Calculated properties

bare Mo(110) vs. amorphous Si3N4 (4.3 nm⁻² NH2, 4.3 nm⁻² NH), initial uptake of Mo(CO)6 after the inhibitor butyl(dimethylamino)dimethylsilane (100 Pa; a layer with a one-molecule gap in each cell wherever it stays), precursor partial pressure 10 Pa
functional: transition-state theory on optB88-vdW//r2SCAN+rVV10 (no better than guessing on published processes)
remark: r2SCAN+rVV10 missed its lab check on sticking probabilities; first steps on ideal surfaces, not a film's selectivity; one patch of a glass that a learned potential made; the slab has a lower form; this approach missed its lab check on selectivity; uptake on Mo(110) may be too high
log10 of the relative uptake rate on Mo(110) versus Si3N4 at 150 °C: 10.4
log10 of the relative uptake rate on Mo(110) versus Si3N4 at 250 °C: 9.2
log10 of the relative uptake rate on Mo(110) versus Si3N4 at 350 °C: 8.4